Computed values

When Nb4 O6 Sr1 (P4/mmm) is calculated with DFT-r2SCAN, the mean ε2 of the transitions between bands from 800 to 2500 nm is 16.4, the mean absorption of a small sphere in water from 700 to 1350 nm is 8.5 μm² per μm³ and the mean absorption of a small sphere in water from 400 to 700 nm is 22.2 μm² per μm³.
When Nd3 Ni1 Te1 (P21/m) is calculated with DFT-r2SCAN, the mean ε2 of the transitions between bands from 800 to 2500 nm is 32.8, the mean absorption of a small sphere in water from 700 to 1350 nm is 6.4 μm² per μm³ and the mean absorption of a small sphere in water from 400 to 700 nm is 22.3 μm² per μm³.